DFT results

Crystal  Case  Functional  Remark  Result
(31$\bar{4}$0)-oriented 180° domain wall in ZnO with the wurtzite structure  IDB* structure, kink-kink separation 3.5 cells, kink-mediated wall motion using the existing kinks, ε$_{biax}$ = -4% (⊥ polar axis)  LDA on r²SCAN+rVV10 geometries  not checked against measurements  domain wall energy 267.5 mJ/m²; domain-wall migration barrier per unit area 119.9 mJ/m²
(11$\bar{2}$0)-oriented 180° domain wall in Al$_{0.833}$Ga$_{0.167}$N with the wurtzite structure  armchair IDB, one random alloy configuration, 240 sites  LDA on r²SCAN+rVV10 geometries  not checked against measurements  domain wall energy 324 mJ/m²; average Peierls-type barrier for one-step motion of a flat domain wall 310 mJ/m²
the 180° domain wall on (100) in polar orthorhombic (Pca21) ZrO2  with the tetragonal pattern reversed and the polar layers in register, strained across the polar axis by +1.5% along a and 0% along b  r2SCAN  not checked against measurements  domain wall energy 289.4 mJ/m²; barrier for the whole domain wall to move one step, with oxygen crossing the cation plane 21.1 mJ/m²; change in polarisation across the wall, with O crossing the cation plane 139.7 μC cm⁻²
(31$\bar{4}$0)-oriented 180° domain wall in InN with the wurtzite structure  IDB* structure, kink-kink separation 3.5 cells, kink-mediated wall motion using the existing kinks, ε$_{biax}$ = +2% (⊥ polar axis)  r²SCAN+rVV10  not checked against measurements; one structure has almost no gap  domain wall energy 220.9 mJ/m²; domain-wall migration barrier per unit area 77.2 mJ/m²
the 180° domain wall on (11-20) in wurtzite Al0.417Ga0.583N  the armchair inversion boundary, one random arrangement of 240 sites  PBEsol on r²SCAN+rVV10 geometries  not checked against measurements  domain wall energy 340 mJ/m²; average Peierls-type barrier for one-step motion of a flat domain wall 309 mJ/m²
the 180° domain wall on (11-20) in wurtzite ZnS  the armchair inversion boundary, at -4% biaxial strain across the polar axis  r2SCAN  not checked against measurements  domain wall energy 246.9 mJ/m²; domain-wall migration barrier per unit area 177.5 mJ/m²; polarization change across the domain wall 142.8 μC cm⁻²
(010)-oriented 180° domain boundary in polar orthorhombic HfO$_2$, space group Pca2_1  with the tetragonal pattern reversed and the polar layers shifted by half a cell, strained across the polar axis by 0% along a and -3% along b  PBEsol  not checked against measurements; a lower form on the path isn't counted  domain wall energy 338.9 mJ/m²; E$_b$ for whole-wall migration by one step, oxygen staying within its cation tetrahedron 591.5 mJ/m²
(010)-oriented 180° domain boundary in polar orthorhombic Hf$_{0.917}$Y$_{0.042}$Nb$_{0.042}$O$_2$, space group Pca2_1  tetragonal order parameter not reversed, polar layers in phase, one randomly generated arrangement with 216 sites  PBEsol on r²SCAN+rVV10 geometries  not checked against measurements; the walls aren't all flat  domain wall energy 353 mJ/m²; mean barrier for the wall to move one step, held flat (with oxygen staying in its cation tetrahedron) 86 mJ/m²
the 180° domain wall on (11-20) in wurtzite Al0.875B0.125N  the armchair inversion boundary, one random arrangement of 240 sites  LDA on r²SCAN+rVV10 geometries  not checked against measurements  domain wall energy 328 mJ/m²; average Peierls-type barrier for one-step motion of a flat domain wall 266 mJ/m²
(21$\bar{3}$0)-oriented 180° domain wall in Zn$_{0.583}$Mg$_{0.417}$O with the wurtzite structure  kinked IDB*, kink spacing 2½ cells, migrating by kink motion, single random configuration of 216 sites  r²SCAN on r²SCAN+rVV10 geometries  not checked against measurements  domain wall energy 168 mJ/m²
(11$\bar{2}$0)-oriented 180° domain wall in Zn$_{0.917}$Cd$_{0.083}$O with the wurtzite structure  armchair IDB, one random alloy configuration, 240 sites  HSE06 on r²SCAN+rVV10 geometries  not checked against measurements  domain wall energy 156 mJ/m²; average Peierls-type barrier for one-step motion of a flat domain wall 129 mJ/m²
the head-to-tail 90° domain wall on (101) in polar orthorhombic (Pca21) Hf0.5Zr0.5O2  a twin that exchanges a and c, by the operation (c,-b,a), cations ordered in planes that alternate along b  LDA on r²SCAN+rVV10 geometries  not checked against measurements  domain wall energy 585.6 mJ/m²; E$_b$ for whole-wall migration by one step, oxygen staying within its cation tetrahedron 88.9 mJ/m²
180-degree domain wall on (10$\bar{1}$0) in R3c-phase LiTaO$_3$  X-wall, c-plane equibiaxial strain of +3%  HSE06 on r²SCAN+rVV10 geometries  not checked against measurements; the cell's two walls differ  domain wall energy 73.6 mJ/m²; domain-wall migration barrier per unit area 5.6 mJ/m²
the 180° domain wall on (11-20) in wurtzite Al0.917Yb0.083N  the armchair inversion boundary, one random arrangement of 240 sites  LDA on r²SCAN+rVV10 geometries  not checked against measurements  domain wall energy 263 mJ/m²; average Peierls-type barrier for one-step motion of a flat domain wall 266 mJ/m²
(10$\bar{1}$0)-oriented 180° domain wall in Zn$_{0.917}$Mg$_{0.083}$O with the wurtzite structure  zigzag inversion domain wall IDB*, one random distribution of the alloying elements, 216 sites in the model  HSE06 on r²SCAN+rVV10 geometries  not checked against measurements  domain wall energy 142 mJ/m²; average Peierls-type barrier for one-step motion of a flat domain wall 230 mJ/m²
(11$\bar{2}$0)-oriented 180° domain wall in GaP with the wurtzite structure  armchair 180° wall, a-lattice strained biaxially by -3%, ⊥ P$_s$  PBEsol  not checked against measurements  domain wall energy 338.9 mJ/m²; domain-wall migration barrier per unit area 332.5 mJ/m²; polarization change across the domain wall 201.2 μC cm⁻²
the 180° domain wall on (10-10) in wurtzite GaN  the zigzag inversion boundary IDB*, at -1% biaxial strain across the polar axis  r2SCAN  not checked against measurements  domain wall energy 341.2 mJ/m²; domain-wall migration barrier per unit area 596.5 mJ/m²; polarization change across the domain wall 275.1 μC cm⁻²
(11$\bar{2}$0)-oriented 180° domain wall in Al$_{0.583}$In$_{0.417}$N with the wurtzite structure  armchair IDB, one random alloy configuration, 240 sites  r²SCAN+rVV10  not checked against measurements  domain wall energy 278 mJ/m²; average Peierls-type barrier for one-step motion of a flat domain wall 313 mJ/m²
the 180° domain wall on (11-20) in wurtzite Al0.500Mg0.250Hf0.250N  the armchair inversion boundary, one random arrangement of 240 sites  r²SCAN on r²SCAN+rVV10 geometries  not checked against measurements  domain wall energy 204 mJ/m²; average Peierls-type barrier for one-step motion of a flat domain wall 110 mJ/m²
(11$\bar{2}$0)-oriented 180° domain wall in Al$_{0.583}$Mg$_{0.208}$Hf$_{0.208}$N with the wurtzite structure  armchair IDB, one random alloy configuration, 240 sites  LDA on r²SCAN+rVV10 geometries  not checked against measurements  domain wall energy 228 mJ/m²; average Peierls-type barrier for one-step motion of a flat domain wall 153 mJ/m²
180° (100) domain wall of tetragonal BaTiO$_3$  under -1% biaxial strain in the plane normal to the polar axis  HSE06 on r²SCAN+rVV10 geometries  not checked against measurements  domain wall energy 16 mJ/m²
the 180° domain wall on (10-10) in wurtzite AlN  the zigzag inversion boundary IDB*, at +2% biaxial strain across the polar axis  PBEsol  not checked against measurements  domain wall energy 226.5 mJ/m²; domain-wall migration barrier per unit area 390.2 mJ/m²; polarization change across the domain wall 247.8 μC cm⁻²
(11$\bar{2}$0)-oriented 180° domain wall in Al$_{0.500}$Sc$_{0.500}$N with the wurtzite structure  armchair IDB, one random alloy configuration, 240 sites  LDA on r²SCAN+rVV10 geometries  not checked against measurements  domain wall energy 119 mJ/m²
the 180° domain wall on (21-30) in wurtzite Al0.500Ga0.500N  an IDB* with a kink every 2½ cells, whose step moves those kinks, one random arrangement of 216 sites  HSE06 on r²SCAN+rVV10 geometries  not checked against measurements  domain wall energy 331 mJ/m²